monoclinic (P21/c) HfO2 with Al on 3.12% of the cation sites and V on 3.12% of the cation sites, stress-free, one quasi-random Hf30AlVO64 cell by HSE06 on r²SCAN+rVV10 geometries (remark: not checked against measurements) → calculated energy gap (counting any defect levels) 3.02 eV
polar o-ZrO$_{2}$ co-doped on the cation sublattice with Al (6.25%) and Ta (6.25%), (001) film biaxially strained by -2%, one Zr$_{28}$Al$_{2}$Ta$_{2}$O$_{64}$ SQS, P reversal in 32 f.u., lowest path found, path unconstrained by HSE06 on r²SCAN+rVV10 geometries → calculated energy gap (at the transition state) 5.24 eV
layered hexagonal (held flat) Zn0.67Mg0.33O with Ti on 4.17% of the cation sites and compensating vacancies on 4.17% of the cation sites, stress-free, one quasi-random Zn28Mg16Ti2O48 cell by HSE06 on r²SCAN+rVV10 geometries (remark: this method missed its lab check) → calculated energy gap (counting any defect levels) 3.36 eV
aluminum–silicon co-doped tetragonal ZrO$_{2}$ (P42/nmc), on 6.25% and 3.12% of cation sites respectively, with 1.56% of O sites vacant as compensation, stress-free, Zr$_{29}$Al$_{2}$SiO$_{63}$ SQS supercell, one configuration by HSE06 on r²SCAN+rVV10 geometries (remark: not checked against measurements) → calculated energy gap (counting any defect levels) 5.55 eV
polar orthorhombic (Pca21) HfO2 with Ti on 12.5% of the cation sites, (001) film at 0% biaxial strain, one quasi-random Hf28Ti4O64 cell, lowest unconstrained path found for polarization reversal in 32 formula units by HSE06 on r²SCAN+rVV10 geometries → calculated energy gap (at the transition state) 4.61 eV
cubic rocksalt (B1) GaN with beryllium and titanium substituting 8.33% and 8.33% of the cations, respectively, stress-free, Ga$_{40}$Be$_{4}$Ti$_{4}$N$_{48}$ SQS supercell, one configuration by HSE06 on r²SCAN+rVV10 geometries (remark: this method missed its lab check) → calculated energy gap (counting any defect levels) 2.58 eV
3R-like WSi$_{2}$N$_{4}$ homobilayer with the stacking sequence AbBcBbA BcCaCcB, out-of-plane pressure of 8 GPa, stacking labeled bottom to top, anions in uppercase by HSE06 on r²SCAN+rVV10 geometries (remark: not checked against measurements) → calculated energy gap 2.25 eV
ZrO$_{2}$ in the polar orthorhombic Pca2_1 phase, coherent (nucleation-free) switching through Pbcm, oxygen shifting across the cation planes, (101) film, +2% biaxial strain by HSE06 on r²SCAN+rVV10 geometries → calculated energy gap (at the transition state) 5.43 eV
perovskite BaTiO$_{3}$ supercell of 8 formula units with 1 Ti replaced by Zn and another 2 by Ta, most stable ordering identified (Cm), optimized at zero stress by HSE06 on r²SCAN+rVV10 geometries (remark: not checked against measurements) → calculated energy gap 3.48 eV
layered hexagonal phase of AlN containing zinc at 12.5% and tin at 12.5% of the cation sites, constrained to stay flat, stress-free, Al$_{36}$Zn$_{6}$Sn$_{6}$N$_{48}$ SQS supercell, one configuration by HSE06 on r²SCAN+rVV10 geometries (remark: this method missed its lab check) → calculated energy gap (counting any defect levels) 2.29 eV
wurtzite GaN alloyed with Zn and W at 37.5% and 12.5% of the cation sites, respectively, stress-free, Ga$_{24}$Zn$_{18}$W$_{6}$N$_{48}$ SQS supercell, one configuration by HSE06 on r²SCAN+rVV10 geometries (remark: this method missed its lab check; a structure has almost no gap, so the k-mesh may be too coarse) → calculated energy gap (counting any defect levels) 0.34 eV
4-layer stack of MoSi2N4 in AbBcBbA CaAbAaC AbBcBbA BcCaCcB stacking, anion positions in capital letters, lowest atomic plane first by HSE06 on r²SCAN+rVV10 geometries (remark: not checked against measurements) → calculated energy gap 2.10 eV
wurtzite ZnS with Mg on 33.3% of the cation sites, stress-free, one quasi-random Zn32Mg16S48 cell by PBEsol (remark: the same calculation in HSE06 missed its lab check) → calculated energy gap (counting any defect levels) 2.48 eV
perovskite BaTiO3 with 1 La for Ba and 1 K for Ba in 8 formula units, lowest arrangement found, stress-free, space group Cm by DD-PBE0 on r²SCAN+rVV10 geometries (remark: not checked against measurements) → calculated energy gap 3.73 eV
cation-deficient rocksalt ZnO with 2.08% Si and 2.08% compensating vacancies on the cation sublattice, stress-free, Zn$_{46}$SiO$_{48}$ SQS supercell, one configuration by HSE06 on r²SCAN+rVV10 geometries (remark: this method missed its lab check) → calculated energy gap (counting any defect levels) 2.83 eV
layered hexagonal phase of AlN containing zinc at 16.7% and zirconium at 16.7% of the cation sites, constrained to stay flat, 0% biaxial strain relative to the wurtzite phase's (0001) plane, one Al$_{32}$Zn$_{8}$Zr$_{8}$N$_{48}$ SQS cell by PBEsol (remark: the same calculation in HSE06 missed its lab check) → calculated energy gap (counting any defect levels) 0.73 eV